LMBJ run on monoclinic InAlGa2As2Sb2 (space group Pm) finished: m_e* = 0.11 m_0
PET-OMat-S (machine-learned potential) run on tetragonal Y4ZnAl3 (space group P4/mmm) finished: incompressibility = 62 GPa
HSE06 run on trigonal MgHgTe2 (space group P3m1), at 4 GPa finished: theoretical direct band gap = 1.262 eV
PBEsol run on tetragonal ZrNiSi2 (space group P4mm) finished: theoretical band gap E_g = 0.00 eV
PBEsol run on tetragonal PdNi2Al (space group P4/mmm), at 2.5 GPa finished: total magnetic moment per atom = 0.16 Bohr magnetons per atom
LDA run on cubic iron monosilicide (FeSi) (space group Pm-3m), +2% biaxial strain in the (110) plane, other dimensions held (remark: doubtful) finished: average v_F = 1.692 10⁵ m/s
HSE06 run on rhombohedral Ta2NbWO6 (space group R3) finished: mean atomic volume = 11.2 Å3/atom
LDA run on monoclinic YWN3 (space group Pm), +2.4% biaxial strain in the (001) plane finished: theoretical direct band gap = 1.096 eV